Calculated properties

Crystal; Case; Theory; Remark; Result
amorphous In-Zn oxide (In:Zn = 5:1); O atom (bonded to 4 In at 2.10 to 2.29 Å), defect-free, quenched sample 4; LAK on r2SCAN geometries; "such values missed their lab check; a learned potential made the glass"; ¹⁷O QCC (C_Q) 3.07 MHz
amorphous InGaO_x (In/Ga = 1/5); "O atom (bonded to 3 Ga; 3.82 Å from the defect) at an O vacancy holding one H (charge +1; as H on metal; the missing O was bonded to 3 Ga; nearest metals Ga at 1.8 Å, Ga at 1.9 Å, Ga at 2.2 Å, Ga at 3.6 Å and Ga at 3.8 Å)"; HSE06 on r2SCAN geometries; "such values missed their lab check; a learned potential made the glass"; ¹⁷O QCC (C_Q) 5.48 MHz
amorphous InGaO_x (In/Ga = 2/1); "O atom (bonded to 4 In; 3.16 Å from the defect) at an O vacancy holding two H (charge +2; as one H on metal and a hydroxyl; the missing O was bonded to 4 In; nearest metals In at 2.1 Å, In at 2.2 Å, In at 2.5 Å, In at 2.6 Å and Ga at 3.6 Å)"; r²SCAN; "such values missed their lab check; a learned potential made the glass"; "¹⁷O QCC (C_Q) 2.91 MHz; EFG asymmetry parameter η 0.86"
amorphous In-Ga-Zn-O (In:Ga:Zn = 3:1:1); O atom (bonded to 2 In, 1 Ga and 1 Zn at 1.86 to 2.48 Å), quenched structure 6, no defects; LAK on r2SCAN geometries; "such values missed their lab check; a learned potential made the glass"; ¹⁷O QCC (C_Q) -3.22 MHz
amorphous In-Ga-Zn-O (In:Ga:Zn = 2:1:3); "O atom (bonded to 2 In, 1 Ga and 1 Zn; 3.20 Å from the defect) at an O vacancy holding one H (charge -1; as H on metal; the missing O was bonded to 2 In and 2 Zn; nearest metals In at 1.4 Å, In at 2.3 Å, Zn at 2.4 Å, Zn at 3.1 Å and Zn at 3.1 Å)"; HSE06 on r2SCAN geometries; "such values missed their lab check; a learned potential made the glass; it may ionize in a larger cell; metals trap two of the electrons, and in HSE06 such forms are almost never as stable as charge +1"; ¹⁷O QCC (C_Q) -2.87 MHz
amorphous In-Ga-Zn-O (In:Ga:Zn = 1:3:6); "O atom (bonded to 4 Zn; 2.61 Å from the defect) at an O vacancy holding two H (charge 0; as two H on metals; the missing O was bonded to 4 Zn; nearest metals Zn at 1.8 Å, Zn at 2.1 Å, Zn at 2.4 Å, Zn at 2.8 Å and Ga at 3.4 Å)"; r²SCAN; "such values missed their lab check; a learned potential made the glass"; "¹⁷O QCC (C_Q) 1.82 MHz; EFG asymmetry parameter η 0.56"
amorphous In-Ga-Zn-O (In:Ga:Zn = 1:4:1); "O atom (bonded to 2 Ga and 1 Zn; 3.78 Å from the defect) at an O vacancy holding two H (charge +2; as one H on metal and a hydroxyl; the missing O was bonded to 1 In, 1 Ga and 1 Zn; nearest metals Ga at 2.0 Å, In at 2.2 Å, Zn at 2.2 Å, Ga at 3.2 Å and Ga at 3.8 Å)"; HSE06 on r2SCAN geometries; "such values missed their lab check; a learned potential made the glass; the sign means little, as η is near 1"; ¹⁷O QCC (C_Q) 5.55 MHz
amorphous InGaO_x (In/Ga = 1/2); "O atom (bonded to 1 In and 3 Ga; 3.13 Å from the defect) at an O vacancy (charge 0; the missing O was bonded to 3 In and 1 Ga; nearest metals Ga at 1.8 Å, In at 2.0 Å, In at 2.0 Å, In at 2.8 Å and In at 3.6 Å)"; r²SCAN; "such values missed their lab check; a learned potential made the glass; the sign means little, as η is near 1"; "¹⁷O QCC (C_Q) 3.93 MHz; EFG asymmetry parameter η 0.96"